With DFT-r2SCAN, we obtain for Pd3RuO8 [R-3m] a volume of 13 Å³/atom.
With HSE06+D3, we obtain for CuAu-ordered Ga2SbAs [P-4m2] a calculated band gap E_g of 0.8 eV. As measured, GaAs0.5Sb0.5 (alloy, F-43m) has a band gap of 0.81 eV.
Calculations on the (010) surface of FeAlO2(OH)2 [Pmn21] with r2SCAN+rVV10 yield a specific surface energy of 0.5 J m-2.
Calculations on BNH₂ [Pmma] with DFT-HSE06 yield a calculated band gap E_g of 4.2 eV.